formation of solid NiSi2 from Ni(PF3)4(g), 2 SiHCl3(g) and 2 H2(g) with release of 4 PF3(g) and 6 HCl(g) / ωB97M-V with measured sublimation enthalpies and rev-vdW-DF2's formation energy of the solid (remark: this method missed its lab check) / ΔH_298K for the reaction 4.55 eV
the aqueous oxidation of the In-P bond of In(OH)2(H2O)-PH2 (a cluster model of InP) by H2O2 with H3O⁺, 3 further explicit waters, etchant at 1 mol/L, its parts already together, multistep oxidation / r2SCAN-D4/SMD//B3LYP-D4 (remark: this method missed its lab check; the metal has fewer neighbors than in many solids, so may react far more easily than its film; the metal may hold too few waters; ωB97M-V's barriers on metals are below measured ones) / Gibbs energy of activation at 25 °C taken as the largest increase from the reactants or any preceding minimum on or off the reaction path 65.0 kJ/mol / lg(k/s⁻¹) per bond from Eyring theory at 25 °C and c(preassociated etchant) = 1 mol/L 1.4
hydrogenated amorphous silicon carbonitride (a-SiCN:H, 39 at.% H, Si36N22C28H54 cell), reaction Si-CH3 + HF → Si-F + CH4 of one molecule with one Si-CH3 bond, at one 1.85 Å bond picked for a low product, with the attacked Si bonded to 2 N and 2 C, and the leaving C to 3 H and 1 Si at angles of 108°, 110° and 114° to the bond, at the transition state / r2SCAN+rVV10 (remark: the glass is a bond-switching model; the highest of 2 saddles) / atoms-in-molecules (AIM) charge on the Si undergoing attack 2.95 e / AIM charge on the departing carbon atom -0.53 e / atoms-in-molecules (AIM) net charge of the molecule's fluorine -0.80 e / Bader charge on the transferred H atom 0.27 e
amorphous Ga2O3, Ga atom (bonded to 4 O; 3.78 Å from the defect) at an O vacancy (charge 0; the missing O was bonded to 3 Ga; nearest metals Ga at 1.6 Å, Ga at 1.6 Å, Ga at 3.0 Å, Ga at 3.1 Å and Ga at 3.8 Å) / LAK on r2SCAN geometries (remark: such values missed their lab check; a learned potential made the glass) / gallium-71 quadrupolar coupling C_Q -14.2 MHz
clean W(110) vs. amorphous SiO2 with 4.1 OH/nm², initial uptake of trimethylaluminium after the inhibitor bis(dimethylamino)dimethylsilane (100 Pa; a layer with a one-molecule gap in each cell wherever it stays), precursor supplied at 10 Pa / transition-state theory on optB88-vdW//r2SCAN+rVV10 (no better than guessing on published processes) (remark: r2SCAN+rVV10 missed its lab check on sticking probabilities; first steps on ideal surfaces, not a film's selectivity; one patch of a glass that a learned potential made; the limits are for a further step that takes 1 s or no time; the slab has a lower form; this approach missed its lab check on selectivity; uptake on SiO2 may be too high; uptake on W(110) may be too high) / lower bound on log10 of the ratio of uptake rates, W(110) to SiO2, at 350 °C -1.6 / upper limit of the log10 uptake-rate ratio W(110)/SiO2 at 350 °C 1.0
dissociative electron attachment to gas-phase CH2ClI yielding CHClI⁻ + H / PBE0-D3(BJ)//ωB97X-D3(BJ) (remark: not checked against measurements) / thermodynamic threshold (T = 0 K) 2.39 eV
orthorhombic Hf0.5Zr0.5O2(100)/amorphous SiO2 stack, O vacancy (charge -2; 5.7 Å into the orthorhombic Hf0.5Zr0.5O2 from the interface; nearest its centre are Zr at 1.7 Å, Hf at 1.9 Å and Hf at 2.1 Å) in a stack / PBEsol on HSE06 geometries (remark: atoms' shifts narrowly missed their lab check; one small model of the interface; the alloy is an ordered stand-in) / defect-induced initial-state O 1s core-level shift for one atom 3.2 Å from the defect center -0.33 eV / defect-induced initial-state O 1s core-level shift for one atom 3.3 Å from the defect center -0.30 eV / defect-induced initial-state O 1s core-level shift for one atom 3.4 Å from the defect center -0.27 eV / defect-induced initial-state Zr 3d core-level shift for one atom 3.4 Å from the defect center -0.55 eV / defect-induced initial-state O 1s core-level shift for one atom 3.5 Å from the defect center -0.28 eV
IrLuGe (Pnma, no. 62), relaxed using the r2SCAN functional, b the shortest axis and c the longest / LAK / areal ballistic conductance for transport normal to the (001) plane 0.198 ×10¹⁵ S/m² / areal ballistic conductance for transport normal to the (100) plane 0.169 ×10¹⁵ S/m² / areal ballistic conductance for transport normal to the (010) plane 0.228 ×10¹⁵ S/m² / areal ballistic conductance for transport normal to the (110) plane 0.213 ×10¹⁵ S/m² / areal ballistic conductance for transport normal to the (101) plane 0.196 ×10¹⁵ S/m² / areal ballistic conductance for transport normal to the (011) plane 0.236 ×10¹⁵ S/m²